formula; symmetry; method; V/N [Å³ per atom]
GeTiO4; Cc; SevenNet-0 (machine-learned potential); 21.6